Calculated properties

a-In-Ga-O (cation ratio In:Ga = 1:2), O atom (of a hydroxyl; neighbours Ga at 1.92 Å (which has 4 O), In at 2.13 Å (6 O); H at 0.976 Å; 0.98 Å from the defect) at interstitial H (charge +1; as a hydroxyl; nearest metals Ga at 2.5 Å, In at 2.6 Å, Ga at 2.7 Å, Ga at 2.8 Å and In at 3.2 Å); LAK ΔSCF on r2SCAN geometries (remark: a learned potential made the glass; without the cell's charged background, about 0.2 eV higher per unit of positive charge); core-level O 1s binding-energy shift (relative to its element's mean in the defect-free film) 1.79 eV
non-crystalline In–Ga–Zn oxide with [In]:[Ga]:[Zn] = 3:2:1, O atom (neighbours Ga at 1.86 Å (which has 5 O), Zn at 2.05 Å (4 O), In at 2.14 Å (5 O), In at 2.30 Å (6 O); 2.92 Å from the defect) at an O vacancy holding two H (charge 0; as two H on metals; the missing O was bonded to 2 In and 2 Ga; nearest metals Ga at 1.6 Å, Ga at 1.9 Å, In at 2.9 Å, In at 3.4 Å and In at 3.5 Å); r2SCAN ΔSCF (remark: not checked against measurements; a learned potential made the glass; includes a lasting rearrangement of the glass); core-level O 1s binding-energy shift (relative to its element's mean in the defect-free film) 1.00 eV
non-crystalline In–Ga–Zn oxide with [In]:[Ga]:[Zn] = 1:3:6, O atom (neighbours Ga at 1.84 Å (which has 4 O), Zn at 1.93 Å (4 O), In at 2.21 Å (6 O); 3.0 Å from the defect) at an O vacancy (charge +2; the missing O was bonded to 1 Ga and 3 Zn; nearest metals Zn at 2.0 Å, Zn at 2.0 Å, Ga at 2.2 Å, Zn at 2.8 Å and Ga at 3.0 Å); LAK ΔSCF on r2SCAN geometries (remark: not checked against measurements; a learned potential made the glass; includes a lasting rearrangement of the glass; without the cell's charged background, about 0.2 eV higher per unit of positive charge); core-level O 1s binding-energy shift (relative to its element's mean in the defect-free film) -0.43 eV
m-HfO₂(010) between Mo(110) electrodes, O atom (bonded to 4 Hf at 2.09 to 2.21 Å; 2.6 Å from the defect's centre; 4.0 Å into the monoclinic HfO2(010) from the electrode's outer plane) at interstitial O (1.5 Å outside the electrode's outer plane) in a stack; r2SCAN ΔSCF (remark: atoms' shifts narrowly missed their lab check; one small model of the interface); core-level O 1s binding-energy shift (relative to the same atom without the defect) -0.08 eV
argutite (GeO₂), Os_Ge, charge +2, atom: O with 2 Ge at 1.90 to 1.97 Å and 1 Os at 1.92 Å, 1.9 Å from the defect; PBEsol ΔSCF on r2SCAN geometries (remark: such values missed their lab check; less sure, as charge may have moved towards the hole); core-level O 1s binding-energy shift (relative to the perfect crystal) 0.80 eV
Si4O5N2 on Si(001), O atom (bonded to 3 Si at 1.73 to 1.80 Å; 0.2 Å from the defect's centre; 2.0 Å into the amorphous Si4O5N2 from the interface) at an N vacancy (charge +1; 1.9 Å into the amorphous Si4O5N2 from the interface) in a stack; PBEsol ΔSCF on HSE06 geometries (remark: atoms' shifts narrowly missed their lab check; one small model of the interface; atoms move off their sites); core-level O 1s binding-energy shift (relative to the same atom without the defect) 1.83 eV; initial-state part of the O 1s shift (relative to the same atom without the defect) 2.29 eV; final-state (screening) part of the O 1s shift (relative to the same atom without the defect) -0.46 eV
a-Al₂O₃ on a-SiO₂, O atom (bonded to 3 Al at 1.72 to 1.91 Å; 2.6 Å from the defect's centre; 5.3 Å into the amorphous Al2O3 from the interface) at an O vacancy (charge +2; 5.2 Å into the amorphous Al2O3 from the interface) in a stack; HSE06 ΔSCF (remark: atoms' shifts narrowly missed their lab check; one small model of the interface; includes a wider rearrangement of the stack); core-level O 1s binding-energy shift (relative to the mean line inside the amorphous Al2O3 without the defect) 0.63 eV
film of SiO₂ on (110) Si₀.₇₅Ge₀.₂₅ fully strained to Si, O atom (bonded to 2 Si at 1.62 to 1.65 Å with an angle of 146°; 3.3 Å from the defect's centre; 0.7 Å into the amorphous SiO2 from the interface) at a Si dangling bond (backed by two Si and one Ge) with added F (charge 0; 0.3 Å into the Si0.75Ge0.25 from the interface) in a stack; PBEsol ΔSCF on HSE06 geometries (remark: atoms' shifts narrowly missed their lab check; one small model of the interface); core-level O 1s binding-energy shift (relative to the mean line inside the amorphous SiO2 without the defect) -1.01 eV; initial-state part of the O 1s shift (relative to the mean line inside the amorphous SiO2 without the defect) 0.03 eV; final-state (screening) part of the O 1s shift (relative to the mean line inside the amorphous SiO2 without the defect) -1.04 eV
a-HfO₂ on a-In₃GaZn₂O₈, O atom (bonded to 3 Hf at 2.14 to 2.24 Å and 1 In at 2.29 Å; 0.5 Å into the amorphous HfO2 from the interface) in a stack; r2SCAN ΔSCF on HSE06 geometries (remark: atoms' shifts narrowly missed their lab check; one small model of the interface); core-level O 1s binding-energy shift (relative to the mean line inside the amorphous HfO2) 0.54 eV
In₂O₃ in the amorphous state, O atom (neighbours In at 2.12 Å (which has 6 O), In at 2.14 Å (3 O), In at 2.15 Å (6 O); 2.67 Å from the defect) at an O vacancy holding two H (charge 0; as two H on metals; the missing O was bonded to 3 In; nearest metals In at 2.2 Å, In at 2.3 Å, In at 2.4 Å, In at 3.2 Å and In at 3.2 Å); HSE06 ΔSCF on r2SCAN geometries (remark: not checked against measurements; a learned potential made the glass); core-level O 1s binding-energy shift (relative to its element's mean in the defect-free film) -0.24 eV
baddeleyite-type HfO₂, (Mg_Hf + Ti_Hf) complex, charge 0, atom: O with 1 O at 1.49 Å, 1 Mg at 2.05 Å and 1 Hf at 2.19 Å, 2.0 Å from the defect; PBEsol ΔSCF on r2SCAN geometries (remark: such values missed their lab check; less sure, as charge may have moved towards the hole); core-level O 1s binding-energy shift (relative to the same site in the perfect crystal) 1.94 eV; core-level O 1s binding-energy shift (relative to the mean over O's sites in the perfect crystal) 1.70 eV
HfO2/SiO2 on Si0.5Ge0.5(001) strained to Si, O atom (bonded to 2 Si at 1.61 to 1.64 Å with an angle of 124°; 2.4 Å into the amorphous SiO2 from the SiO2/HfO2 interface nearest the channel's lower face) in a stack; HSE06 ΔSCF (remark: atoms' shifts narrowly missed their lab check; one small model of the interface; the alloy is an ordered stand-in); core-level O 1s binding-energy shift (relative to the mean line inside the amorphous SiO2 on the channel's upper face) -0.28 eV
La-incorporated HfO₂/SiO₂ on Si(001), O atom (bonded to 2 Si at 1.64 Å with an angle of 142°; 2.1 Å from the defect's centre; at the Si/SiO2 interface at the channel's lower face) at a Si dangling bond (backed by two Si and one O) with added Cl (charge 0; 0.4 Å into the amorphous SiO2 from the Si/SiO2 interface at the channel's lower face) in a stack; PBEsol ΔSCF on HSE06 geometries (remark: atoms' shifts narrowly missed their lab check; one small model of the interface); core-level O 1s binding-energy shift (relative to the same atom without the defect) 0.05 eV; initial-state part of the O 1s shift (relative to the same atom without the defect) 0.06 eV; final-state (screening) part of the O 1s shift (relative to the same atom without the defect) -0.01 eV
amorphous In-Ga-Zn oxide (In:Ga:Zn = 1:4:1), hydroxyl's O at interstitial H (charge -1; with two electrons trapped on metals); LAK ΔSCF on r2SCAN geometries (remark: a learned potential made the glass; without the cell's charged background, about 0.2 eV higher per unit of positive charge; some sites may ionize in a larger cell; some sites aren't minima in HSE06; most sites include a lasting rearrangement of the glass; most sites are probably less stable than at charge +1); core-level O 1s binding-energy shift (relative to its element's mean in the defect-free film, mean over the 4 sites where it's bonded to 1 In, 1 Ga and 1 Zn) 1.06 eV
OH-terminated bixbyite Y₂O₃(111) with a bridging OH density of 3.1 nm⁻², O atom (in CHO2; bonded to C, and to 2 Y of the surface) of reacted HCOOH (split into CHO2 (on Y) and H (on O)), adsorbate coverage of 0.52 per nm²; r2SCAN ΔSCF on r2SCAN+rVV10 geometries (remark: not checked against measurements; other products may be lower); core-level O 1s binding-energy shift (relative to O bonded to C in gaseous HCOOH) -2.77 eV; initial-state part of the O 1s shift (relative to O bonded to C in gaseous HCOOH) -0.83 eV; final-state (screening) part of the O 1s shift (relative to O bonded to C in gaseous HCOOH) -1.94 eV
clean Mo(110), O atom (bonded to C and Ti, and to Mo of the surface; one of 2 alike) of intact adsorbed Ti(OiPr)4, adsorbate coverage of 0.65 per nm²; PBEsol ΔSCF on r2SCAN+rVV10 geometries (remark: not checked against measurements); core-level O 1s binding-energy shift (relative to O bonded to C and Ti in gaseous Ti(OiPr)4, after adding the adsorbate-free surface's work function) 0.12 eV